Hg2As3P (space group C2) by DFT (r2SCAN) => E_f 0.00 eV/atom
titanium pyrophosphate (space group No. 14) by r²SCAN+rVV10 => E_f -2.73 eV/atom